Compound, Symmetry, System, Method, Result
RhSe2Cl7, P21/c, Ca on Rh's site, "the study of a defect (r²SCAN+rVV10, against HSE06's band edges)", defect formation energy at mid-gap under the most favorable growth conditions 2.02 eV
AgHg2AlSe4, I-42m, interstitial Na atom (Na_i), "the study of a defect (r²SCAN+rVV10, against HSE06's band edges)", defect formation energy at mid-gap under the most favorable growth conditions 0.45 eV; energy to form the interstitial from its elemental reservoir at a mid-gap Fermi level -1.55 eV
ZrO2, Pca21, Ag on Zr's site, "the study of a defect (r²SCAN, against HSE06's band edges)", defect formation energy at mid-gap under the most favorable growth conditions 1.73 eV
Zr3O3N2, Cmcm, interstitial Zn, "the study of a defect (r²SCAN, against HSE06's band edges)", defect formation energy at mid-gap under the most favorable growth conditions 1.11 eV; energy to form the interstitial from its elemental reservoir at a mid-gap Fermi level 1.11 eV
CuHg2InSe4, Cm, interstitial S atom (S_i), "the study of a defect (r²SCAN+rVV10, against HSE06's band edges)", defect formation energy at mid-gap under the most favorable growth conditions 1.19 eV; energy to form the interstitial from its elemental reservoir at a mid-gap Fermi level 0.91 eV
8H-SiC, -, Ga substitutional on Si (Ga_Si), "the study of a defect (r²SCAN, against HSE06's band edges)", defect formation energy at mid-gap under the most favorable growth conditions 1.44 eV
BN, F-43m, Mg substitutional on B (Mg_B), "the study of a defect (r²SCAN, against HSE06's band edges, with one trapped carrier's self-interaction removed)", defect formation energy at mid-gap under the most favorable growth conditions 4.53 eV
ordered Mg0.75Cd0.25Te, P-43m, interstitial Li atom (Li_i), "the study of a defect (r²SCAN+rVV10, against HSE06's band edges)", defect formation energy at mid-gap under the most favorable growth conditions 0.26 eV; energy to form the interstitial from its elemental reservoir at a mid-gap Fermi level -0.99 eV
anti-Ruddlesden–Popper Ca4Bi2O, -, Ge substitutional on Bi (Ge_Bi), "the study of a defect (r²SCAN+rVV10, against HSE06's band edges)", defect formation energy at mid-gap under the most favorable growth conditions 0.14 eV
CsScSe2, R-3m, As on Se's site, "the study of a defect (r²SCAN+rVV10, against HSE06's band edges, with one trapped carrier's self-interaction removed)", defect formation energy at mid-gap under the most favorable growth conditions 0.99 eV
Sr4Sn4O11, P1, interstitial Zn atom (Zn_i), "the study of a defect (r²SCAN, against HSE06's band edges)", defect formation energy at mid-gap under the most favorable growth conditions 3.23 eV; energy to form the interstitial from its elemental reservoir at a mid-gap Fermi level 3.12 eV
ordered Hf0.25Zr0.75O2, I-42m, O self-interstitial (O_i), "the study of a defect (r²SCAN, against HSE06's band edges)", defect formation energy at mid-gap under the most favorable growth conditions 1.66 eV; energy to form the interstitial from its elemental reservoir at a mid-gap Fermi level 0.56 eV
AgMg2AlTe4, I-42m, interstitial Cl atom (Cl_i), "the study of a defect (r²SCAN+rVV10, against HSE06's band edges)", defect formation energy at mid-gap under the most favorable growth conditions 1.60 eV; energy to form the interstitial from its elemental reservoir at a mid-gap Fermi level -0.76 eV
ordered Mg0.5Hg0.5SiP2, I-4, interstitial Li atom (Li_i), "the study of a defect (r²SCAN, against HSE06's band edges)", defect formation energy at mid-gap under the most favorable growth conditions 0.82 eV; energy to form the interstitial from its elemental reservoir at a mid-gap Fermi level -0.55 eV
Ag3Cu3P2S8, P1, Cu self-interstitial (Cu_i), "the study of a defect (r²SCAN, against HSE06's band edges)", defect formation energy at mid-gap under the most favorable growth conditions 1.46 eV; energy to form the interstitial from its elemental reservoir at a mid-gap Fermi level 1.17 eV
MgZrO3, R3c, Lu substitutional on Zr (Lu_Zr), "the study of a defect (r²SCAN, against HSE06's band edges, with one trapped carrier's self-interaction removed)", defect formation energy at mid-gap under the most favorable growth conditions -0.01 eV
sillenite Bi12GeO20, -, interstitial Mg atom (Mg_i), "the study of a defect (r²SCAN, against HSE06's band edges)", defect formation energy at mid-gap under the most favorable growth conditions 1.98 eV; energy to form the interstitial from its elemental reservoir at a mid-gap Fermi level -1.81 eV
CuZn2GaTe4, I-42m, vanadium substitutional on Ga, "the study of a defect (r²SCAN, against HSE06's band edges)", defect formation energy at mid-gap under the most favorable growth conditions 0.69 eV
NaB3, P4/mbm, Zr on Na's site, "the study of a defect (r²SCAN, against HSE06's band edges)", defect formation energy at mid-gap under the most favorable growth conditions 4.12 eV; defect formation energy at mid-gap on the lowest-energy site under the most favorable growth conditions 4.12 eV
ZnTe, P6422, Bi substitutional on Te (Bi_Te), "the study of a defect (r²SCAN+rVV10, against HSE06's band edges)", defect formation energy at mid-gap under the most favorable growth conditions 0.70 eV
monoclinic GeP, -, interstitial Li atom (Li_i), "the study of a defect (r²SCAN+rVV10, against HSE06's band edges)", defect formation energy at mid-gap under the most favorable growth conditions 0.61 eV; energy to form the interstitial from its elemental reservoir at a mid-gap Fermi level -0.73 eV
La3ScO6, R-3, interstitial Ni atom (Ni_i), "the study of a defect (r²SCAN, against HSE06's band edges)", defect formation energy at mid-gap under the most favorable growth conditions 2.10 eV; energy to form the interstitial from its elemental reservoir at a mid-gap Fermi level 2.10 eV
tetragonal Zn2TiO4, -, Ti monovacancy (V_Ti), "the study of a defect (r²SCAN, against HSE06's band edges)", defect formation energy at mid-gap under the most favorable growth conditions 4.54 eV
MgTa2N3, P63/mcm, interstitial Co atom (Co_i), "the study of a defect (r²SCAN, against HSE06's band edges)", defect formation energy at mid-gap under the most favorable growth conditions 7.86 eV; energy to form the interstitial from its elemental reservoir at a mid-gap Fermi level 7.86 eV
ordered Mg0.2Hg0.4Cd0.4Se, I-4m2, interstitial F atom (F_i), "the study of a defect (r²SCAN+rVV10, against HSE06's band edges)", defect formation energy at mid-gap under the most favorable growth conditions 1.19 eV; energy to form the interstitial from its elemental reservoir at a mid-gap Fermi level -3.18 eV
CuAlTe2, I-42d, Bi substitutional on Te (Bi_Te), "the study of a defect (r²SCAN, against HSE06's band edges)", defect formation energy at mid-gap under the most favorable growth conditions 1.18 eV
LuTa3O9, P21/m, interstitial Be atom (Be_i), "the study of a defect (r²SCAN, against HSE06's band edges, with one trapped carrier's self-interaction removed)", defect formation energy at mid-gap under the most favorable growth conditions -2.51 eV; energy to form the interstitial from its elemental reservoir at a mid-gap Fermi level -4.18 eV
Bi2O2Te, I4/mmm, Sb substitutional on Te (Sb_Te), "the study of a defect (r²SCAN, against HSE06's band edges)", defect formation energy at mid-gap under the most favorable growth conditions 1.79 eV
InAl2As3, Cc, Co on In's site, "the study of a defect (r²SCAN+rVV10, against HSE06's band edges)", defect formation energy at mid-gap under the most favorable growth conditions 1.25 eV; defect formation energy at mid-gap on the lowest-energy site under the most favorable growth conditions 1.25 eV
orthorhombic Zr3N4, -, Sb substitutional on Zr (Sb_Zr), "the study of a defect (r²SCAN, against HSE06's band edges)", defect formation energy at mid-gap under the most favorable growth conditions 2.32 eV
RbZn4(BO3)3, P2/c, interstitial H atom (H_i), "the study of a defect (r²SCAN, against HSE06's band edges)", defect formation energy at mid-gap under the most favorable growth conditions 0.62 eV
SiSe2, P21/c, Cr substitutional on Si (Cr_Si), "the study of a defect (r²SCAN+rVV10, against HSE06's band edges)", defect formation energy at mid-gap under the most favorable growth conditions 1.23 eV